Calculated properties

Crystal; Symmetry; Case; Theory; Cell length a [angstrom]; Lattice constant b [angstrom]; c [angstrom]; Density ρ [g/cm3]; Average nearest-neighbor distance ⟨dNN⟩ [angstrom]; Shortest Ga–neighbor distance in the first coordination shell [angstrom]
ordered In₀.₅Ga₁.₅O₃; Cm, #8; under biaxial strain of -0.5% in the (010) plane; PBEsol; 11.41; 3.180; 6.716; 6.037; 1.880; 1.783